Calculations on Fe2NiPd2Pt3 [No. 47] with DFT-r2SCAN yield a mass density of 14.33 g/cc, an energy relative to the most stable decomposition products of 33 meV per atom, a cohesive energy of 5.13 eV atom⁻¹ and a total DOS at the Fermi energy of 0.63 per eV per atom.
With DFT-PBE, we obtain for Cs4Pt3Cr3S8 [No. 35] a mass density of 5.03 g/cc, an energy relative to the most stable decomposition products of 24 meV per atom and a cohesive energy of 3.93 eV atom⁻¹.
With r²SCAN+U, we obtain for LiNiFeV2O8 [No. 1] an atomic volume of 11.2 Å3/atom.
With DFT-r2SCAN, we obtain for CsNaS [P213] a formation energy from the elements of -1.22 eV atom⁻¹.
With DFT-r2SCAN, we obtain for VMn2Ru4Sn [No. 123] a formation energy from the elements of -0.25 eV atom⁻¹.
With DFT-r2SCAN, we obtain for Ti4FeB7 [No. 25] an atomic volume of 9.2 Å3/atom.
With r²SCAN+rVV10, we obtain for MgMn3Te4 [P-4m2] a theoretical band gap of 2.13 eV.
With r²SCAN+U+rVV10, we obtain for RbMn2Cl6 [No. 123] a net magnetic moment μ of 1.00 μB/atom.
With DFT-r2SCAN, we obtain for CdPt3S4 [Pmmm] a net magnetic moment μ of 0.00 μB/atom.
Calculations on Na3Al2(PO4)3 [No. 9] with DFT-HSE06 yield a theoretical smallest direct gap of 7.10 eV, a mass density of 3.06 g/cc and an energy relative to the most stable decomposition products of 6 meV per atom.
With r²SCAN+rVV10, we obtain for PdAu2Cl4 [No. 2] a net magnetic moment μ of 0.00 μB/atom.
With DFT-HSE06, we obtain for Cs2Hg3Te4 [Pbcn] a theoretical smallest direct gap of 1.86 eV.
Calculations on Ba3Zr2Os2O12 [No. 194] with DFT-r2SCAN yield an atomic volume of 14.8 Å3/atom.
With HSEsol, we obtain for CuAlSnSe4 [No. 16] an atomic volume of 24.2 Å3/atom.
Calculations on ZnNi2O4 [No. 74] with r²SCAN+U yield a formation energy from the elements of -1.16 eV atom⁻¹.
With DFT-r2SCAN, we obtain for Ni6CuBe2 [No. 71] a mass density of 8.02 g/cc, an energy relative to the most stable decomposition products of 124 meV per atom, a cohesive energy of 4.46 eV atom⁻¹ and a total DOS at the Fermi energy of 0.85 per eV per atom.